First-principles data

| Compound | System | Theory | Shortest Hf–O bond length [Å] | Maximum Hf–O bond length [Å] | Distance from surface Hf to the bonded O atom of the adsorbate [Å] | Distance from surface Hf to the bonded C atom of the adsorbate [Å] |
|---|---|---|---|---|---|---|
| clean monoclinic HfO2(-111) surface | surface Hf atom (bonded to 6 O, and to O and C of the adsorbate; 0.9 Å below the adsorbate-free surface's top heavy atom) beside intact adsorbed CO2, adsorbed at a surface density of 0.76 × 10¹⁴ per cm² | r²SCAN+rVV10 | 2.06 | 2.29 | 2.27 | 2.52 |